MnAgCuAl (F-43m) (+2% isotropic strain within the (001) plane) was studied in r2SCAN, where its volume equals 14.8 Å³/atom.

indium monoarsenide (Fm-3m) (at the lattice parameters of InSb) was studied in r2SCAN, where its calculated band gap equals 0.00 eV. As measured, unstrained InAs (phase not stated) has a band gap of 0.36 eV (direct, approximate value).